Calculated properties

## delta-WN (P-6m2), -2.25% biaxial strain in the (0001) plane, other dimensions held
GGA-PBEsol results
softest optical mode frequency at q = 0 (negative if unstable): 510.5 1/cm

## LiBaScTeO₆ (F4̄3m, no. 216)
r²SCAN results
softest optical mode frequency at q = 0 (negative if unstable): -312.0 1/cm

## YSc₄N₅ (R3̄m, no. 166)
r²SCAN results
softest optical mode frequency at q = 0 (negative if unstable): 114.1 1/cm

## ordered Cd₀.₅Zn₀.₅Te (P3m1, no. 156), -0.5% biaxial strain in the (0001) plane
GGA-PBE results
softest optical mode frequency at q = 0 (negative if unstable): 33.66 1/cm